Calculated properties

compound, symmetry, system, functional, remark, surface energy σ [J m⁻²]
FePdP, P4/nmm, "(100) surface, 10.8 Å film", rev-vdW-DF2, doubtful: it includes the strain energy of another functional's geometry, 1.97
CoNiCu6 (11-20), P3m1, t_film = 6.2 Å, GGA-PBEsol, -, 2.12
Ir3Pt (11-20), R-3m, t_film = 8.2 Å, DFT-LDA, doubtful: it includes the strain energy of another functional's geometry, 3.67
KAgF5 (100), C2/m, t_film = 8.5 Å, r2SCAN meta-GGA, -, 0.13
NbNiSn, F-43m, "(110) surface, 12.6 Å film", DFT-LDA, -, 1.79
TaRu3Ge2 (101), P4/mmm, t_film = 11.4 Å, r2SCAN+SOC, -, 1.91
Ru3NiAl6 (010), Amm2, t_film = 4.3 Å, r2SCAN meta-GGA, -, 2.00
MgHfPt2Bi2, I-42d, "(110) surface, 4.6 Å film", r2SCAN meta-GGA, doubtful: it includes the strain energy of another functional's geometry, 0.97
SrCu2Se2 (11-20), P-3m1, t_film = 8.2 Å, GGA-PBEsol, -, 0.45
Ca2Zn3In (010), Cm, t_film = 4.5 Å, GGA-PBEsol, -, 0.93
Ta3NbC2N2 (11-20), P-6m2, t_film = 7.4 Å, PET-OMat-S (machine-learned potential), -, 2.53
Na2AgPO4 (100), I-42m, t_film = 4.8 Å, r2SCAN meta-GGA, -, 0.48